With HSE06-D3(BJ)//r2SCAN+rVV10, we obtain for the etch step (*O)3Si(NH2) + HF(g) → (*O)3SiF + NH3(g) (HF replacing NH2) on (101) face of α-cristobalite SiO2 carrying 4.9 NH2 per nm² (simulation cell of 1.63 nm²) (remark: r2SCAN+rVV10 missed its lab check on barriers; the surface is metastable, as it has a lower form) an E(TS) − E(adsorbed reactants) of 1.00 eV, a ΔE‡ measured from the separated reactants of 0.34 eV and a backward activation energy Ea,b (adsorbed products as reference) of 1.33 eV.